Q: What does HSE06 ΔSCF on r2SCAN+rVV10 geometries give for an O atom (in C2H7O2Si; bonded to C and Si; accepting an H bond from O) of the adsorbed product of the step O-SiMe(OMe)2* + H2O → O-SiMe(OH)(OMe)* + MeOH (earlier: SiMe(OMe)3 binds at O-H and loses OMe as MeOH) on non-crystalline SiO2 carrying 4.1 OH per nm² of surface (adsorption density 0.69 nm⁻²) (remark: its lab check passed, but had no case like this; one small patch, and a learned potential made the glass; the surface is metastable, as it has a lower form; the product may have lower forms)?
A: The BE(O 1s) relative to E_vac of the surface prior to adsorption (single-line experimental calibration) is 538.22 eV and the O 1s BE shift from the substrate signal is 0.05 eV.

Task: estimate the r2SCAN ΔSCF on r2SCAN+rVV10 geometries result for a surface O atom (bonded to 2 Ta, and to Ta of the adsorbate; 1.8 Å below the adsorbate-free surface's top heavy atom) beside the adsorbed product of the step O-H* + Ta(NMe2)5 → O-Ta(NMe2)4* + HNMe2 on non-crystalline Ta2O5 carrying 4.7 OH per nm² of surface (adsorption density 0.79 nm⁻²) (remark: its lab check passed, but had no case like this; one small patch, and a learned potential made the glass; the surface is metastable, as it has a lower form; the product may have lower forms).
Answer: BE(O 1s) relative to E_vac of the surface prior to adsorption (single-line experimental calibration) 535.23 eV, O 1s BE shift from the substrate signal 0.00 eV, initial-state part of BE(O 1s) − BE(substrate O 1s) -0.01 eV and final-state component of the O 1s CLS (referenced to the substrate line) 0.01 eV

Q: What does r2SCAN ΔSCF on r2SCAN+rVV10 geometries give for an O atom (bonded to C, and to Hf of the surface) of intact adsorbed CO2 on amorphous HfO2 with 6.7 F per nm² (coverage 0.84 per nm²) (remark: its lab check passed, but had no case like this; one small patch, and a learned potential made the glass; the surface is metastable, as it has a lower form; a bond of the surface opens)?
A: The BE(O 1s) relative to E_vac of the surface prior to adsorption (single-line experimental calibration) is 541.35 eV, the O 1s BE shift from the substrate signal is 5.72 eV, the initial-state part of BE(O 1s) − BE(substrate O 1s) is 3.55 eV and the final-state component of the O 1s CLS (referenced to the substrate line) is 2.17 eV.

Task: estimate the r2SCAN ΔSCF on r2SCAN+rVV10 geometries result for a surface O atom (bonded to H and Ga, and to Ga of the adsorbate; 0.3 Å below the adsorbate-free surface's top heavy atom) beside the adsorbed product of the step O-H* + GaEt3 → O-GaEt2* + C2H6 on hydroxylated (010) face of beta-Ga2O3 bearing 5.8 terminal and 5.8 bridging OH groups per square nanometer (adsorption density 0.73 nm⁻²) (remark: its lab check passed, but had no case like this; the product may have lower forms).
Answer: BE(O 1s) relative to E_vac of the surface prior to adsorption (single-line experimental calibration) 537.41 eV, O 1s BE shift from the substrate signal 1.67 eV, initial-state part of BE(O 1s) − BE(substrate O 1s) 0.81 eV and final-state component of the O 1s CLS (referenced to the substrate line) 0.86 eV

Q: What does LAK ΔSCF on r2SCAN geometries give for an O atom (bonded to 3 Hf at 2.02 to 2.20 Å; 2.4 Å from the defect's centre; 3.2 Å into the monoclinic HfO2(001) from the electrode's outer plane) at an O vacancy (0.9 Å outside the electrode's outer plane) in a stack of monoclinic HfO2(001) between TiN(111) electrodes (remark: atoms' shifts narrowly missed their lab check; one small model of the interface; the oxide's binding energies are probably too high)?
A: The O 1s BE (vs. E_F, calibrated to one measured line) is 531.16 eV.

Task: estimate the r2SCAN ΔSCF on r2SCAN+rVV10 geometries result for a surface O atom (bonded to H and 2 Al, and to Ti of the adsorbate; donating an H bond to O; 0.2 Å above the adsorbate-free surface's top heavy atom) beside intact adsorbed Ti(OEt)4 on hydroxylated α-Al2O3(0001), with 15.3 bridging OH per nm² (coverage 0.73 per nm²) (remark: its lab check passed, but had no case like this).
Answer: BE(O 1s) relative to E_vac of the surface prior to adsorption (single-line experimental calibration) 535.87 eV, O 1s BE shift from the substrate signal 1.63 eV, initial-state part of BE(O 1s) − BE(substrate O 1s) 1.41 eV and final-state component of the O 1s CLS (referenced to the substrate line) 0.22 eV

Q: What does PBEsol ΔSCF on r2SCAN+rVV10 geometries give for an O atom (in C4H10AlO; bonded to C and Al, and to La of the surface; accepting 2 H bonds from O) of the adsorbed product of the step O-H* + AlMe2(OiPr) → O-AlMe(OiPr)* + CH4 on hydroxylated hexagonal La2O3(0001), with 10.0 OH per nm² (coverage 0.83 per nm²) (remark: its lab check passed, but had no case like this; one of several forms of this termination; the surface is metastable, as it has a lower form; the product may have lower forms; a little less sure, as it converged slowly)?
A: The BE(O 1s) relative to E_vac of the surface prior to adsorption (single-line experimental calibration) is 535.12 eV.

Task: estimate the PBEsol ΔSCF on r2SCAN+rVV10 geometries result for an O atom (bonded to H and C, and to Co of the surface) of intact adsorbed BuOH on bare Co(0001) (coverage 1.19 per nm²) (remark: its lab check passed, but had no case like this).
Answer: O 1s binding energy (referenced to the Fermi level, calibrated to one measured line) 533.03 eV

Task: estimate the r2SCAN ΔSCF on r2SCAN+rVV10 geometries result for an O atom (in C5HF6O2; bonded to C, and to Cu of the surface; one of 2 alike) of reacted hexafluoroacetylacetone (enol) (split into C5HF6O2 (on Cu) and H (on O)) on clean Cu2O(111) (adsorption density 0.81 nm⁻²) (remark: its lab check passed, but had no case like this; another termination may be more stable; the surface is metastable, as it has a lower form; includes a rearrangement of the slab; other products may be lower; less sure, as electrons probably drifted into a level that the hole pulls down).
Answer: BE(O 1s) relative to E_vac of the surface prior to adsorption (single-line experimental calibration) 537.35 eV, O 1s BE shift from the substrate signal 1.62 eV and final-state component of the O 1s CLS (referenced to the substrate line) 1.00 eV

Q: What does HSE06 ΔSCF on r2SCAN+rVV10 geometries give for an O atom (in C4H11O3Si; bonded to H and Si; accepting an H bond from O, donating an H bond to O) of the adsorbed product of the step O-Si(OEt)3* + H2O → O-Si(OH)(OEt)2* + EtOH (earlier: Si(OEt)4 binds at O-H and loses OEt as EtOH) on non-crystalline InGaZnO4 carrying 6.9 OH per nm² of surface (adsorption density 0.86 nm⁻²) (remark: its lab check passed, but had no case like this; one small patch, and a learned potential made the glass; the surface is metastable, as it has a lower form; the product may have lower forms)?
A: The BE(O 1s) relative to E_vac of the surface prior to adsorption (single-line experimental calibration) is 536.33 eV and the O 1s BE shift from the substrate signal is 1.80 eV.

Q: What does HSE06 ΔSCF on r2SCAN+rVV10 geometries give for an O atom (in C4H13HfN2O; bonded to H and Hf, and to Zr of the surface) of the adsorbed product of the step O-Hf(NMe2)3* + H2O → O-Hf(NMe2)2(OH)* + HNMe2 (earlier: Hf(NMe2)4 binds at O-H and loses NMe2 as HNMe2) on monoclinic ZrO2(001) hydroxylated to 7.5 bridged OH groups/nm² (adsorption density 0.93 nm⁻²) (remark: its lab check passed, but had no case like this; the product may have lower forms)?
A: The BE(O 1s) relative to E_vac of the surface prior to adsorption (single-line experimental calibration) is 536.74 eV and the O 1s BE shift from the substrate signal is 1.69 eV.

Q: What does PBEsol ΔSCF on r2SCAN+rVV10 geometries give for an O atom (bonded to H and C, and to Zn of the surface; donating an H bond to F) of intact adsorbed iPrOH on fluorinated wurtzite ZnO(10-10) (F coverage 11.9 nm⁻²) (adsorption density 0.75 nm⁻²) (remark: its lab check passed, but had no case like this; the surface is metastable, as it has a lower form; a bond of the surface opens)?
A: The BE(O 1s) relative to E_vac of the surface prior to adsorption (single-line experimental calibration) is 539.64 eV and the O 1s BE shift from the substrate signal is 2.45 eV.

Task: estimate the r2SCAN ΔSCF on r2SCAN+rVV10 geometries result for an O atom (in C6H14O3V; bonded to C and V; accepting an H bond from N; one of 2 alike) of the adsorbed product of the step N-H* + VO(OiPr)3 → N-VO(OiPr)2* + iPrOH on β-Si3N4(0001) with 6.0 NH2 and 6.0 NH per nm² (coverage 0.67 per nm²) (remark: its lab check passed, but had no case like this; the product may have lower forms).
Answer: BE(O 1s) relative to E_vac of the surface prior to adsorption (single-line experimental calibration) 535.55 eV

Task: estimate the PBEsol ΔSCF on r2SCAN+rVV10 geometries result for an O atom (bonded to 2 O) of intact adsorbed O3 on clean In0.5Ga0.5As(110) (adsorption density 0.69 nm⁻²) (remark: its lab check passed, but had no case like this; the alloy is an ordered stand-in; at best metastable, as a reacted form is lower; less sure, as electrons probably drifted into a level that the hole pulls down).
Answer: BE(O 1s) relative to E_vac of the surface prior to adsorption (single-line experimental calibration) 538.12 eV

Task: estimate the HSE06 ΔSCF on r2SCAN+rVV10 geometries result for a surface O atom (bonded to 3 In; accepting an H bond from N; 0.5 Å below the adsorbate-free surface's top heavy atom) beside reacted Hf(NMe2)4 (turned into C8H25HfN4 (with H from the slab, on In and O)) on hydroxylated bixbyite In2O3(111), with 3.4 bridging OH per nm² (coverage 0.56 per nm²) (remark: its lab check passed, but had no case like this; other products may be lower).
Answer: BE(O 1s) relative to E_vac of the surface prior to adsorption (single-line experimental calibration) 533.48 eV and O 1s BE shift from the substrate signal -0.35 eV

Q: What does r2SCAN ΔSCF on r2SCAN+rVV10 geometries give for an O atom (bonded to S, and to W of the surface) of intact adsorbed MeSO3H on pristine tungsten (110) substrate (adsorption density 0.88 nm⁻²) (remark: its lab check passed, but had no case like this; at best metastable, as a reacted form is lower)?
A: The O 1s binding energy (referenced to the Fermi level, calibrated to one measured line) is 532.63 eV.

Q: What does r2SCAN ΔSCF on r2SCAN+rVV10 geometries give for an O atom (bonded to C; one of 4 alike) of intact adsorbed Mo(CO)6 on clean anatase TiO2(101) surface (adsorption density 0.86 nm⁻²) (remark: its lab check passed, but had no case like this)?
A: The BE(O 1s) relative to E_vac of the surface prior to adsorption (single-line experimental calibration) is 539.52 eV, the O 1s BE shift from the substrate signal is 3.94 eV, the initial-state part of BE(O 1s) − BE(substrate O 1s) is 2.69 eV and the final-state component of the O 1s CLS (referenced to the substrate line) is 1.25 eV.

Q: What does PBEsol ΔSCF on r2SCAN+rVV10 geometries give for a surface O atom (bonded to H and Al, and to In of the adsorbate; donating an H bond to O; level with the adsorbate-free surface's top heavy atom) beside the adsorbed product of the step O-H* + InMe3 → O-InMe2* + CH4 on AlN(10-10), with one OH on each top Al and one H on each top N (coverage 1.08 per nm²) (remark: its lab check passed, but had no case like this; the surface is metastable, as it has a lower form; the product may have lower forms)?
A: The BE(O 1s) relative to E_vac of the surface prior to adsorption (single-line experimental calibration) is 536.89 eV.